Calculated properties

WC gives the (100) surface plane of tetragonal TiIr<sub>2</sub>Ga (space group I4/mmm) (4.1 Å slab) a mean density of states in a window of roughly ±0.2 eV centred on E<sub>F</sub> of 0.462 states/eV per atom. HISS+SOC predicts that the (010) surface plane of monoclinic LaPdAuSn<sub>2</sub> (space group P2<sub>1</sub>/m) (6.9 Å slab) (remark: doubtful) has a mean density of states in a window of roughly ±0.2 eV centred on E<sub>F</sub> of 0.413 states/eV per atom. PBEsol gives the (110) surface plane of rock-salt erbium monosulfide (9.7 Å slab) (remark: not the ground state; doubtful: the cells may be in different spin or electronic states, so their differences needn't come from the stated change) a mean density of states in a window of roughly ±0.2 eV centred on E<sub>F</sub> of 3.266 states/eV per atom. vdW-DF-C09 gives the (11-20) surface plane of trigonal VWAl (space group P3m1) (10.8 Å slab) a mean density of states in a window of roughly ±0.2 eV centred on E<sub>F</sub> of 0.848 states/eV per atom. HSE06 gives tetragonal ScFeSi (space group P4/nmm) a mean density of states in a window of roughly ±0.2 eV centred on E<sub>F</sub> of 0.537 states/eV per atom. HSE06 gives the (010) surface plane of orthorhombic YPdGa<sub>2</sub> (space group Cmcm) (10.0 Å slab) a mean density of states in a window of roughly ±0.2 eV centred on E<sub>F</sub> of 0.360 states/eV per atom. r2SCAN gives the (110) surface plane of tetragonal Sc<sub>3</sub>Ru<sub>2</sub>Cu (space group P4/mmm) (6.8 Å slab) (remark: doubtful) a mean density of states in a window of roughly ±0.2 eV centred on E<sub>F</sub> of 0.842 states/eV per atom. vdW-DF-cx gives the (11-20) surface plane of trigonal Co<sub>2</sub>NiCu<sub>3</sub> (space group P3m1) (7.4 Å slab) a mean density of states in a window of roughly ±0.2 eV centred on E<sub>F</sub> of 1.017 states/eV per atom, a spin polarization ratio near the Fermi energy of -65.95 % and a largest local magnetic moment (spin contribution) of 1.845 Bohr magnetons. optB86b-vdW predicts that orthorhombic PdAu<sub>2</sub>Al<sub>6</sub> (space group Immm) has a mean density of states in a window of roughly ±0.2 eV centred on E<sub>F</sub> of 0.323 states/eV per atom. HSE06 predicts that the (100) surface plane of tetragonal SrIr<sub>2</sub>Si<sub>2</sub> (space group P4/nmm) (6.2 Å slab) has a mean density of states in a window of roughly ±0.2 eV centred on E<sub>F</sub> of 0.331 states/eV per atom. r2SCAN gives Ag2CuAl2 (space group Imm2) a mean density of states in a window of roughly ±0.2 eV centred on E<sub>F</sub> of 0.285 states/eV per atom. PBEsol predicts that a thin (11-20)-oriented layer of InGa<sub>4</sub>Bi (thickness of about 7 Å, with substitution of the outermost Ga by Zn) has a mean density of states in a window of roughly ±0.2 eV centred on E<sub>F</sub> of 0.515 states/eV per atom. PBEsol predicts that the (100) surface plane of tetragonal VCoPtPd (space group I-4m2) (5.6 Å slab) (remark: doubtful) has a mean density of states in a window of roughly ±0.2 eV centred on E<sub>F</sub> of 1.367 states/eV per atom, a spin polarization ratio near the Fermi energy of 54.95 % and a largest local magnetic moment (spin contribution) of 1.705 Bohr magnetons. r²SCAN+SOC gives the (101) surface of Zr4GeSi (space group P4/mcc) (8.3 Å film) a mean density of states in a window of roughly ±0.2 eV centred on E<sub>F</sub> of 0.751 states/eV per atom. PBEsol gives the (110) surface plane of orthorhombic Nb<sub>2</sub>Ni<sub>2</sub>GeSi (space group Pmc2<sub>1</sub>) (9.8 Å slab) a mean density of states in a window of roughly ±0.2 eV centred on E<sub>F</sub> of 0.772 states/eV per atom. PBEsol gives VAu3 (space group P4/nmm) a mean density of states in a window of roughly ±0.2 eV centred on E<sub>F</sub> of 0.723 states/eV per atom.